crystal	theory	remark	thermochemical threshold energy at 0 K [eV]
process e⁻ + Ir(NH₂)₂ → Ir(NH₂)⁻ + NH₂ (DEA, gas phase)	ωB97M-V//ωB97X-D3(BJ)	not checked against measurements	2.71
gas-phase ion-pair dissociation e⁻ + Hf(O)H → HfO⁺ + H⁻ + e⁻	CCSD(T)//ωB97X-D3(BJ)	not checked against measurements	9.23
DEA reaction of an isolated Co(NH₂) molecule yielding Co⁻ and neutral NH₂	ωB97M-V//ωB97X-D3(BJ)	not checked against measurements; spin-contaminated	1.99
gas-phase dissociative ionization e⁻ + Si(allyl)Cl3 → Si(allyl)Cl2 + Cl⁺ + 2 e⁻	r²SCAN-D4//ωB97X-D3(BJ)	not checked against measurements	17.67
the gas-phase dissociative ionization e⁻ + TeBr(NH2) → TeBr + NH2⁺ + 2 e⁻	r²SCAN-D4//ωB97X-D3(BJ)	not checked against measurements	13.25
Xe⁺ + F + 2e⁻ channel of gas-phase XeF electron ionization	ωB97M-V//ωB97X-D3(BJ)	not checked against measurements	12.21
gas-phase ion-pair formation e⁻ + AlH2(NHMe) → AlH(NHMe)⁺ + H⁻ + e⁻	B2GP-PLYP-D3(BJ)//ωB97X-D3(BJ)	not checked against measurements	9.76
NO⁻ formation from Fe(CO)(NO) by gas-phase DEA with loss of neutral Fe(CO)	PBE0-D3(BJ)//ωB97X-D3(BJ)	not checked against measurements; the double hybrid and the other functionals disagree; a ground state's spin is unsure	2.11